formula; space group; case; method; remark; substitution energy E_sub [eV]
In2Ga4As3Sb3; P31m; cadmium-on-indium substitution (Cd_In), 1 in every 6 substituted; r2SCAN+rVV10; doubtful: it includes the strain energy of another functional's geometry; 0.51
W3MoS2Se4Te2; P3m1; phosphorus-on-selenium substitution (P_Se) (site 3 of 4), 1 in every 12 substituted; r2SCAN+D3(BJ); -; 1.15
K3HfTa2O9; P-3m1; Sb substituting for Ta, 1 in 6; HSE; -; 5.78
Y2PdGa; Fm-3m; lanthanum-on-yttrium substitution (La_Y), 1 in every 16 substituted; MACE-MPA-0 (machine-learned potential); -; 0.28